Calculations on TaPb2 (I4/mmm) with r2SCAN yield a shear elastic modulus of 36 GPa and a Young's modulus of 92 GPa.
Calculations on Al2LuB6 (Immm) with PBE yield a shear elastic modulus of 115 GPa and a Young's modulus of 284 GPa.
With r2SCAN, we obtain for PbInZr6 (Fm-3m) a shear elastic modulus of 48 GPa and a Young's modulus of 124 GPa.
With r2SCAN, we obtain for Rh2ZrSi2 (I4/mmm) a shear elastic modulus of 104 GPa and a Young's modulus of 266 GPa.
Calculations on BeCuNiSi (P4/nmm) with r2SCAN yield a shear elastic modulus of 68 GPa and a Young's modulus of 181 GPa.
With r2SCAN, we obtain for HgSrO2 (P63/mmc) a shear elastic modulus of 14 GPa and a Young's modulus of 38 GPa.
Calculations on Ca4Li2Si2O (I4/mmm) with r2SCAN yield a shear elastic modulus of 39.6 GPa and a Young's modulus of 96 GPa.
With PBE, we obtain for PdMgTb (P-62m) a shear elastic modulus of 19 GPa and a Young's modulus of 53 GPa.
With r2SCAN, we obtain for rhombohedral bismuth iron oxide a shear elastic modulus of 37 GPa and a Young's modulus of 99 GPa.
With r2SCAN, we obtain for Co3YB2 (P6/mmm) a shear elastic modulus of 140.2 GPa and a Young's modulus of 344 GPa.
With r2SCAN, we obtain for hexagonal RuScSi a shear elastic modulus of 109 GPa and a Young's modulus of 269 GPa.
Calculations on BaB3C3 (Pm-3n) with PBE yield a shear elastic modulus of 171 GPa and a Young's modulus of 406 GPa.